LC-ωPBE run on dangling bond of N3≡Ga• type near the SiO2 interface with both polar faces of GaN, 0.7 Å into the GaN from interface 1, the Ga face, (0001), of GaN against SiO2, total charge 0, reaction: Ga• + H2 → Ga-H + H (remark: one path at one site in one model; not checked against measurements) finished: reaction energy from isolated reactants to isolated products = 1.00 eV
r²SCAN+rVV10 run on threefold-coordinated Si atom with one dangling bond and three Si neighbours, near the interface between HfSiO4 and Si(001), 0.6 Å into the Si from interface 1, the upper (001) face of Si against HfSiO4, total charge 0, reaction: Si• + H2 → Si-H + H (remark: one path at one site in one model; the same calculation in HSE06 missed its lab check) finished: reaction energy from isolated reactants to isolated products = 1.21 eV